First-principles data

| formula | system | method | remark | Hf 4f7/2 core-level shift with respect to Hf bound to 4 N in gas-phase TEMAH [eV] |
|---|---|---|---|---|
| hydroxylated monoclinic HfO2(-111), with 2.3 terminal OH and 2.3 bridging OH per nm² | Hf atom (in C3H8HfN; bonded to N, and to 3 O of the surface) of the adsorbed product of the step O-H* + (O)2Hf(NEtMe)2* → (O)3Hf(NEtMe)* + HNEtMe (earlier: Hf(NEtMe)4 binds at O-H and loses NEtMe as HNEtMe, then the grafted group loses NEtMe as HNEtMe to another O-H), coverage 0.76 per nm² | HSE06 ΔSCF on r2SCAN+rVV10 geometries | not checked against measurements; the product may have lower forms; less sure for a transition metal in a compound | 0.74 |